Calculated properties

* MnCrTe2 (space group #164): GGA-PBE density 6.63 g/cm³, energy above competing phases 116 meV/atom, cohesive energy 3.26 eV/atom, states at Fermi level 0.79 per eV per atom
* RbScS2 (space group R-3m): r²SCAN density 3.32 g/cm³, energy above competing phases -44 meV/atom, cohesive energy 4.67 eV/atom